We ran DFT (PBEsol) on Mg2AgH5 (space group Cmcm, #63) and found that its hole conductivity effective mass (directional harmonic mean) is 0.416 mₑ.

We ran EV93 on TlMnBr3 (space group Pm-3m, #221) (on the lattice of TlMnCl3) and found that its magnetization M is 0.00 Bohr magnetons per atom.

When RhNi3Al4 (space group P4/mmm, #123) is calculated with rev-vdW-DF2, the theoretical E_g is 0.00 eV.

When L10 NiFe (space group P4/mmm) (+2.25% uniaxial strain along [110]) is calculated with vdW-DF2 (remark: without LO-TO splitting), the highest-frequency Γ mode without LO–TO splitting is 252 cm-1.

When Nb3Se4 (space group P63/m) is calculated with vdW-DF-cx, the formation energy from the elements is -0.91 eV per atom.

When BaSnF6 (barium hexafluorostannate) (space group Fm-3m, #225) is calculated with DFT (PBEsol), the V/N is 23.5 A^3/atom.

We ran HSE06 hybrid DFT on La2SnO2 (space group I4/mmm, #139) and found that its lowest zone-centre optic mode frequency (negative when imaginary) is 64.02 cm-1.

When Ta3VRh2 (space group Fmm2, #42) is calculated with vdW-DF3-opt1, the electronic DOS in a window of about ±0.2 eV centered on the Fermi energy is 0.850 states/eV per atom.

When MnFe5Ga4 (space group P4/mmm, #123) (+3.38% shear strain between [100] and [001]) is calculated with DFT-LDA, the magnetization M is 0.42 Bohr magnetons per atom.

When NaAg3HfTe4 (space group P-43m, #215) (+0.8% uniaxial strain along [001]) is calculated with SevenNet-0 (machine-learned potential), the strain energy is 0.107 meV per atom and the uniaxial tensile stress (negative in compression) is 0.134 GPa.

When C18H4F4N4S4 (space group P-1, #2) (at 2 GPa) is calculated with r2SCAN+D3(BJ), the theoretical lowest direct band-gap energy E_dir is 1.125 eV.

We ran DFT (PBEsol) on TaNb3As2P2 (space group C2, #5) (+3% biaxial strain in the (001) plane) and found that its V/N is 17.1 A^3/atom.